Computed values

hawleyite (CdS), Re_Cd defect by HSE => PL band width W(300 K) for electron capture by the +2 state 0.32 eV
O4 Si1 Zr1 (#141), Mg_i defect by HSE (remark: the carriers may be the host's own; a lower state may be missing; a charge may not be stable; this method missed its lab check on levels) => emission FWHM at 300 K for hole capture in charge state +1 0.72 eV
orthorhombic PbZrO3, Fe_Zr defect by HSE (remark: this method missed its lab check on levels) => emission FWHM at 300 K for hole capture in charge state -2 0.67 eV
ordered Mg0.75Cd0.25Te (#215), P_i defect, chemically ordered alloy by DD-RSH-CAM (remark: a lower state may be missing; a charge may not be stable; this method missed its lab check on levels) => PL band width W(300 K) for electron capture by the 0 state 0.34 eV
alpha-TeO2, vanadium substituting for Te by DD-RSH-CAM (remark: this method missed its lab check on levels) => PL band width W(300 K) for electron capture by the 0 state 0.95 eV
ordered ZnSe0.25S0.75 (#215), Ir_Zn defect, chemically ordered alloy by DD-RSH-CAM => PL band width W(300 K) for electron capture by the +1 state 0.37 eV
yttrium aluminum garnet (Y3Al5O12), Pd_Al defect, Wyckoff 16a site, 6-fold coordinated by O, mean neighbour distance 1.92 Å by DD-RSH-CAM => PL band width W(300 K) for electron capture by the 0 state 0.88 eV
gamma-InSe (R3m), interstitial Pd by DD-RSH-CAM (remark: a lower state may be missing; this method missed its lab check on levels) => PL band width W(300 K) for electron capture by the +1 state 0.21 eV
ordered Ga0.25Al0.75P (#215), Mo_i defect, chemically ordered alloy by DD-RSH-CAM (remark: a lower state may be missing; this method missed its lab check on levels) => emission FWHM at 300 K for hole capture in charge state 0 0.24 eV
GaAl7N8 (Cm), Ag on Ga's site, an ordered alloy by DD-RSH-CAM => PL band width W(300 K) for electron capture by the -1 state 0.55 eV
ordered In0.25Al0.75As (#215), Mo_i defect, chemically ordered alloy by DD-RSH-CAM (remark: a lower state may be missing; this method missed its lab check on levels) => emission FWHM at 300 K for hole capture in charge state 0 0.24 eV
zinc-blende BP, Cd_B defect by HSE (remark: not converged with the cell's size; not checked against measurements) => PL band width W(300 K) for electron capture by the 0 state 0.25 eV
ordered Mg0.5Zn0.5O (#26), Fe_Zn defect, chemically ordered alloy by DD-RSH-CAM (remark: this method missed its lab check on levels) => emission FWHM at 300 K for hole capture in charge state 0 0.76 eV
ordered Ga0.5Al0.5Sb (#115), Cr_Ga defect, chemically ordered alloy by HSE (remark: this method missed its lab check on levels) => PL band width W(300 K) for electron capture by the 0 state 0.21 eV
ordered In0.25Al0.75P (#215), B_P defect, chemically ordered alloy by HSE => PL band width W(300 K) for electron capture by the -1 state 0.32 eV
alpha-quartz GeO2 (#152), Co_Ge defect by HSE (remark: this method missed its lab check on levels) => PL band width W(300 K) for electron capture by the 0 state 0.71 eV